{"formula": "reaction Ir(hfac)(CO)2* → Ir(CO)2* + hfac* on Ir(111) precovered with 11.2 Al per nm²", "case": "1.61 nm² cell, hfac: hexafluoroacetylacetonate", "xc": "RPBE//rev-vdW-DF2", "remark": "the surface itself rearranges; the search may have missed a lower arrangement of the layer; the saddle is mainly another motion than the bond's breaking; it binds differently on the clean surface; the clean surface's value is doubtful; further bonds break past the saddle", "coverage-induced shift of the transition-state energy from its clean-surface value, both relative to the gas phase [eV]": -4.17}
{"formula": "ZrN", "sg": "Fm3̄m, cubic", "case": "in compression along [111], other stresses relaxed", "xc": "DFT-r2SCAN", "transverse strain perpendicular to the loading direction and to [11̄0] at 0.8% compressive strain [%]": 0.2, "transverse strain perpendicular to the loading direction and to [11̄0] at 2% compressive strain [%]": 0.6, "transverse strain perpendicular to the loading direction and to [11̄0] at 4% compressive strain [%]": 1.2, "transverse strain perpendicular to the loading direction and to [11̄0] at 6% compressive strain [%]": 1.8, "transverse strain perpendicular to the loading direction and to [11̄0] at 8% compressive strain [%]": 2.4, "transverse strain perpendicular to the loading direction and to [11̄0] at 10% compressive strain [%]": 3.2}